Computed values

* bismuth scandate (#156): PET-OMat-S (machine-learned potential) (remark: doubtful: the cell is unstable against strain in DFT) elastic modulus C11 146.9 GPa, elastic modulus C12 133.9 GPa, elastic modulus C13 60.31 GPa, elastic modulus C33 104.0 GPa, elastic modulus C44 47.79 GPa
* SnSeN₂S (#119), -1% uniaxial deformation along [110]: DFT-PBEsol energy difference ΔE with respect to the unstrained lattice 0.575 meV per atom, σ_uniaxial (tensile > 0) -1.167 GPa